r²SCAN run on Cs₂Zn₃Sn₂(100) surface in I2₁3 finished: surface energy γ = 0.35 J/m²
r²SCAN run on YbW4C4 in I4/m, (110) surface finished: surface energy γ = 2.21 J/m²
r²SCAN run on BaGe₃(101̄2) surface in P6₃/mmc finished: surface energy γ = 0.38 J/m²
r²SCAN run on SrLa₂O₄(111) surface in Fd3̄m finished: surface energy γ = 1.04 J/m²
r²SCAN run on LiZnTiVN₄(101) surface in Pc finished: surface energy γ = 1.73 J/m²
r²SCAN run on BaPTe3 in P21/c, (001) surface finished: surface energy γ = 0.28 J/m²
r²SCAN run on Ca₆CSb₂O(210) surface in Fm3̄m (remark: may be polar) finished: surface energy γ = 0.90 J/m²
r²SCAN run on HfZr₂O(113) surface in Pnna finished: surface energy γ = 1.89 J/m²
r2SCAN+rVV10 run on ordered CdSb₀.₇₅As₀.₂₅(010) surface in P2₁ finished: surface energy γ = 0.54 J/m²
r2SCAN+rVV10 run on ordered Cd₀.₇₅Zn₀.₂₅SnAs₂(100) surface in P4̄, differently terminated finished: surface energy γ = 0.87 J/m²
r²SCAN run on CaV₂O₆(112̄0) surface in P3̄ finished: surface energy γ = 0.38 J/m²
r2SCAN+rVV10 run on SiCF₈(210) surface in P4̄3m finished: surface energy γ = 0.07 J/m²